First-principles data

r2SCAN predicts that Ga_Al in WCrFeAl (#216) (1/8 substitution) (remark: doubtful: the cells may be in different spin or electronic states, so their differences needn't come from the stated change) has a unit-cell edge length a of 5.905 Å, a mean distance between the dopant and its 8 nearest neighbours of 2.553 Å and a per-atom volume change ΔV/V0 of 0.735 %.